DFT results

HSE12 run on TiNi₅Cu₂ [No. 139], -0.8% biaxial strain in the (001) plane finished: mean density of states in a window of roughly ±0.2 eV centred on EF = 0.217 states/eV per atom, E(ε) − E(0) = 0.798 meV atom⁻¹, ⟨σ∥⟩ (tension positive) = -1.405 GPa